{"compound": "baddeleyite-type hafnium oxide", "system": "Ni in an interstitial position, charge +1, spin 1/2, about Ci symmetry, nucleus: Ni with 4 O at 1.98 to 1.99 Å and 2 Hf at 2.47 to 2.48 Å, part of the defect and with the most spin", "method": "DD-PBE0 on HSE06 geometries", "remark": "transition-metal guests' couplings missed their lab check; much of the isotropic part may be the PAW potential's error; the orbital term is left out, and may be large", "isotropic component of the nickel-61 hyperfine tensor [MHz]": 124}
{"compound": "ZnO (zinc oxide)", "system": "Ni-on-Zn substitution, charge +1, spin 3/2, about C3v symmetry, nucleus: Ni with 4 O at 1.86 to 1.87 Å, part of the defect and with the most spin", "method": "DFT-HSE06", "remark": "transition-metal guests' couplings missed their lab check; much of the isotropic part may be the PAW potential's error; the orbital term is left out, and may be large", "isotropic component of the nickel-61 hyperfine tensor [MHz]": 74.5}
{"compound": "Si (silicon)", "system": "substitutional Ni atom, charge -2, spin 1, about C3v symmetry, nucleus: Ni with 4 Si at 2.25 to 2.26 Å, part of the defect and with the most spin", "method": "r²SCAN on HSE06 geometries", "remark": "transition-metal guests' couplings missed their lab check; much of the isotropic part may be the PAW potential's error; the orbital term is left out, and may be large", "isotropic component of the nickel-61 hyperfine tensor [MHz]": 12.5}
{"compound": "4H-silicon carbide", "space_group": "P63mc, No. 186", "system": "Ni-on-Si substitution, 4H polytype, charge -1, spin 3/2, on the hexagonal site of Si, about C3v symmetry, nucleus: Ni with 4 C at 1.97 to 1.99 Å, part of the defect and with the most spin", "method": "r²SCAN on HSE06 geometries", "remark": "transition-metal guests' couplings missed their lab check; much of the isotropic part may be the PAW potential's error; the orbital term is left out, and may be large", "isotropic component of the nickel-61 hyperfine tensor [MHz]": 30.9}